- cubic InB3N4 (No. 215): r2SCAN+D3(BJ) hole mass (harmonic mean over directions) 0.944 m_e
- Cd2Bi2O4BrCl (Pm): PBE+D3(BJ) hole mass (harmonic mean over directions) 2.112 m_e, shear modulus (Hill average) 17.70 GPa, Young's modulus (Hill average) 46.89 GPa, highest zone-centre vibration of the computed cell 531.2 cm⁻¹, energy of mixing from CdBiO2Cl and CdBiO2Br in the P21/m structure 1.205 meV/atom, Poisson's ratio (Hill average) 0.325
- BiSb3Se2Te4 (Pm): TASK hole mass (harmonic mean over directions) 0.580 m_e
- germanane (GeH) (No. 164): MS2 hole mass (harmonic mean over directions) 0.159 m_e